DD-PBE0 on HSE06 geometries predicts that the lithium–sulfur complex (Li_{Ga}–S_{N}) in GaN (charge 0, spin 1/2, about Cs symmetry, nucleus: Ga with 4 N at 1.94 to 1.96 Å, 3.51 Å from the atom with the most spin, mean of 2 alike) has a C_Q(⁶⁹Ga) of 3.84 MHz and a N↑ − N↓ in the atom's Voronoi cell of -0.001 electrons.
DD-PBE0 on HSE06 geometries gives gallium-site technetium in monoclinic Ga2O3 (charge +3, spin 1/2, on the Ga site with 4 O at a mean 1.84 Å, about Cs symmetry, nucleus: Ga with 6 O at 1.91 to 2.20 Å, 3.49 Å from the atom with the most spin, mean of 2 alike) a C_Q(⁶⁹Ga) of 22.2 MHz and a N↑ − N↓ in the atom's Voronoi cell of 0.000 electrons.
HSE06 gives F on O's site next to Ga on Mg's site in MgO (Fm-3m) (charge +1, spin 1/2, about C4v symmetry, nucleus: Ga with 5 O at 1.94 to 2.15 Å, part of the defect and with the most spin) (remark: this charge is never the stable one) a C_Q(⁶⁹Ga) of -23.1 MHz, an EFG asymmetry parameter η of 0.00, a N↑ − N↓ in the atom's Voronoi cell of 0.411 electrons, a s-orbital spin population in the atom's PAW sphere of 0.305 electrons, a p-projected spin magnetization within the atom's PAW sphere of 0.070 electrons and a d-projected spin magnetization within the atom's PAW sphere of 0.001 electrons.